{"compound": "orthorhombic Au2 Ba1 Se4 Sn1", "space_group": "Pban", "method": "DFT-r2SCAN", "calculated density [g/cm3]": 6.59, "formation energy with respect to competing phases [meV per atom]": 33, "cohesive energy per atom [eV atom⁻¹]": 3.60}
{"compound": "tetragonal Fe5 Te4", "space_group": "I4/m", "method": "DFT-r2SCAN", "magnetization M [μB per atom]": 0.00}
{"compound": "(001) triclinic Ca17 Cu1 Mo5 O36 Re1 surface", "space_group": "P1", "method": "DFT-r2SCAN", "remark": "may be polar", "E_surf [J/m²]": 1.04}
{"compound": "tetragonal Cu2 Mg1 Sn1 Te4", "space_group": "I-42m", "method": "r²SCAN+rVV10", "magnetization M [μB per atom]": 0.00}
{"compound": "orthorhombic Ac1 Ru3 Th2", "space_group": "Pmmn", "method": "DFT-r2SCAN", "formation energy [eV atom⁻¹]": -0.35}
{"compound": "orthorhombic barium metatantalate", "space_group": "Cmcm", "method": "DFT-r2SCAN", "electronic contribution to the dielectric constant from r2SCAN": 4.70}
{"compound": "CdSn3O7", "space_group": "P-1", "system": "(011) surface", "method": "DFT-r2SCAN", "E_surf [J/m²]": 1.15}
{"compound": "trigonal Mg7 O9 Ru2", "space_group": "P-31m", "method": "DFT-r2SCAN", "formation energy [eV atom⁻¹]": -2.32}
{"compound": "orthorhombic Gd2 Mn1 N3", "space_group": "Immm", "method": "DFT-r2SCAN", "B0 [GPa]": 168}
{"compound": "monoclinic Ge7 S8 Tl2", "space_group": "P21/c", "method": "vdW-DF3-opt2", "calculated density [g/cm3]": 5.03, "formation energy with respect to competing phases [meV per atom]": 36}
{"compound": "monoclinic Ca15 O32 Si7 Tl1 Y1", "space_group": "Pm", "method": "PBE0", "cell volume per atom [A^3/atom]": 14.0}
{"compound": "orthorhombic Cu1 Rb2 S4 V1", "space_group": "Fddd", "method": "r²SCAN+rVV10", "B0 [GPa]": 25}
{"compound": "rhombohedral lithium hexafluoroarsenate", "space_group": "R-3", "method": "G0W0 with spin-orbit coupling", "computed VBM–CBM gap [eV]": 11.37}
{"compound": "triclinic Cs8 Ge1 S16 Zn11", "space_group": "P1", "method": "DFT-r2SCAN", "electron effective mass in the lightest direction [m0]": 0.79, "heaviest principal electron mass [m0]": 1.09, "energy separation to the next conduction band at the CBM [eV]": 0.41, "minimum CB to CB+1 separation ΔE_min around the CBM [eV]": 0.35, "magnitude of the exchange splitting of the conduction band edge [eV]": 0.00, "mh* along the lightest direction [m0]": 6.01}
{"compound": "tetragonal As1 Cu1 In2 S2", "space_group": "I-4m2", "method": "DFT-r2SCAN", "formation energy [eV atom⁻¹]": -0.52}
{"compound": "SrO", "space_group": "P-3m1", "system": "(01-12) surface", "method": "DFT-r2SCAN", "remark": "on (01−12), C next to Sr, H to O and Sr", "dissociative adsorption barrier of gas-phase CH4 (r2SCAN) [eV]": 0.29, "r2SCAN transition-state energy for CH4 dissociation [eV]": 0.29}
{"compound": "Lu2OsAl3", "space_group": "R-3m", "system": "(02-21) surface", "method": "DFT-r2SCAN", "E_surf [J/m²]": 1.56}
{"compound": "trigonal I18 Pb8 Ru1 Tb18", "space_group": "P-3m1", "method": "r²SCAN+rVV10", "remark": "4f moments left out; the magnetic order is undecided", "magnetization M [μB per atom]": 0.02}
{"compound": "trigonal C6 Ir2 Ti7", "space_group": "P-3m1", "method": "DFT-r2SCAN", "cell volume per atom [A^3/atom]": 11.2}
{"compound": "cubic Mn1 Ru1 Te1", "space_group": "F-43m", "method": "DFT-r2SCAN", "magnetization M [μB per atom]": 1.03}
{"compound": "orthorhombic In1 La1 S3 Se1 Sr1", "space_group": "Pnma", "method": "r²SCAN+rVV10", "B0 [GPa]": 65}
{"compound": "TaMoS3", "space_group": "P21/m", "system": "(10-1) surface, slab: large", "method": "the study of adsorption in BEEF-vdW (on RPBE's structures)", "BEEF-vdW ensemble uncertainty in the H adsorption energy [eV]": 0.10, "BEEF-vdW ensemble uncertainty in the N adsorption energy [eV]": 0.20, "Bayesian error estimate (BEEF-vdW) for the difference in hydrogen and nitrogen adsorption energies [eV]": 0.13}
{"compound": "Bi2ZnTiMoO9", "space_group": "C2", "method": "DFT-HSE06", "computed VBM–CBM gap [eV]": 3.16}
{"compound": "(011) orthorhombic In1 K2 Nb1 O5 surface", "space_group": "Ima2", "method": "DFT-r2SCAN", "E_surf [J/m²]": 0.64}
{"compound": "orthorhombic P2 Pt1 Rb2", "space_group": "Cmcm", "method": "r²SCAN+rVV10", "B0 [GPa]": 26}
{"compound": "orthorhombic Ag2 Sc3 Zn2", "space_group": "Immm", "method": "DFT-r2SCAN", "cell volume per atom [A^3/atom]": 19.1}
{"compound": "(010) orthorhombic Mg1 O3 Zn2 surface", "space_group": "Cmc21", "method": "DFT-r2SCAN", "r2SCAN molecular adsorption energy of H2 [eV]": -0.22}
{"compound": "Hf7Pt8AlGe8", "space_group": "F-43m", "system": "neutral Hf vacancy", "method": "DFT-r2SCAN", "vacancy-induced change in total magnetic moment [μB]": 0.00}
{"compound": "KSiTe2", "space_group": "I-42m", "method": "r²SCAN+rVV10", "formation energy [eV atom⁻¹]": -0.54}
{"compound": "monoclinic C3 Sr2", "space_group": "C2/m", "system": "start: r²SCAN", "method": "G0W0@r²SCAN", "min. Eg^dir (G0W0, r2SCAN start) [eV]": 2.01, "minimum direct gap minus fundamental gap from G0W0 on top of r2SCAN [eV]": 0.08}
{"compound": "BiSc2GaAl4O12", "space_group": "Pmmn", "system": "no spin", "method": "DFT-r2SCAN", "computed VBM–CBM gap [eV]": 4.03}
{"compound": "V3AuC2", "space_group": "P-3m1", "system": "(0001) surface", "method": "DFT-r2SCAN", "E_surf [J/m²]": 0.81}